{"formula": "Bi2IrSe4Cl", "sg": "C2/m", "xc": "r²SCAN", "E_g (r2SCAN, no SOC) [eV]": 0.60}
{"formula": "NbAu3Te4", "sg": "P-43m", "xc": "r²SCAN", "E_g (r2SCAN, no SOC) [eV]": 1.19}
{"formula": "Na3SiH7", "sg": "C2/m", "xc": "r²SCAN", "E_g (r2SCAN, no SOC) [eV]": 2.97}
{"formula": "C7H11N3O2S", "sg": "P-1", "xc": "r²SCAN", "E_g (r2SCAN, no SOC) [eV]": 2.34}
{"formula": "LuAP", "sg": "Imma", "xc": "r²SCAN", "E_g (r2SCAN, no SOC) [eV]": 5.21}
{"formula": "Ra2H2Te", "sg": "I4/mmm", "xc": "r²SCAN", "E_g (r2SCAN, no SOC) [eV]": 2.22}
{"formula": "NbPb2K3S6", "sg": "C2/m", "xc": "r²SCAN", "E_g (r2SCAN, no SOC) [eV]": 0.98}
{"formula": "aluminum arsenate", "sg": "P3121", "xc": "r²SCAN", "E_g (r2SCAN, no SOC) [eV]": 5.03}
{"formula": "C14H8Ag2N8", "sg": "P-1", "xc": "r²SCAN", "E_g (r2SCAN, no SOC) [eV]": 1.93}
{"formula": "Ca3BCNBr2", "sg": "Pnma", "xc": "r²SCAN", "E_g (r2SCAN, no SOC) [eV]": 2.54}
{"formula": "Sn2ScCsF8", "sg": "P-1", "xc": "r²SCAN", "E_g (r2SCAN, no SOC) [eV]": 3.40}
{"formula": "BiK5O5", "sg": "C2/c", "xc": "r²SCAN", "E_g (r2SCAN, no SOC) [eV]": 2.00}
{"formula": "LuNaCl4", "sg": "Pbcn", "xc": "r²SCAN", "E_g (r2SCAN, no SOC) [eV]": 5.53}
{"formula": "K6PbI8", "sg": "Fm-3m", "xc": "r²SCAN", "E_g (r2SCAN, no SOC) [eV]": 3.86}
{"formula": "C6H16F6N2OTi", "sg": "P-1", "xc": "r²SCAN", "E_g (r2SCAN, no SOC) [eV]": 4.70}
{"formula": "Ca5As8", "sg": "C2/m", "xc": "r²SCAN", "E_g (r2SCAN, no SOC) [eV]": 0.83}
{"formula": "ZnCs2Po2", "sg": "Ibam", "xc": "r²SCAN", "E_g (r2SCAN, no SOC) [eV]": 1.91}
{"formula": "BaIn2As2", "sg": "P2/m", "xc": "r²SCAN", "E_g (r2SCAN, no SOC) [eV]": 0.50}
{"formula": "TlCuZrTe2Se", "sg": "Cmcm", "xc": "r²SCAN", "E_g (r2SCAN, no SOC) [eV]": 0.08}
{"formula": "C21H13N3O2", "sg": "P-1", "xc": "r²SCAN", "E_g (r2SCAN, no SOC) [eV]": 2.00}
{"formula": "Sr4GeAs4", "sg": "P42/nmc", "xc": "r²SCAN", "E_g (r2SCAN, no SOC) [eV]": 0.36}
{"formula": "K4RbI5", "sg": "I4/mmm", "xc": "r²SCAN", "E_g (r2SCAN, no SOC) [eV]": 4.63}
{"formula": "Tl4CeTe4", "sg": "C2/m", "xc": "r²SCAN", "E_g (r2SCAN, no SOC) [eV]": 0.42}
{"formula": "LaBaAs2Se6", "sg": "P21/c", "xc": "r²SCAN", "E_g (r2SCAN, no SOC) [eV]": 1.36}